Compound	Symmetry	Case	Functional	Calculated band gap [eV]
trigonal ordered LiCl0.5Br0.5	P3m1	+2% (0001) biaxial strain, out-of-plane dimension fixed	B3LYP	6.73
orthorhombic Co3Au3Al2	Fmmm	-	r2SCAN	0.00
monoclinic Tl2Y2S3O	Pm	(001)-plane biaxial strain: +1%	HSE06@PBE	1.93
monoclinic GeSi5C5Sn	Pm	-	MS2	0.00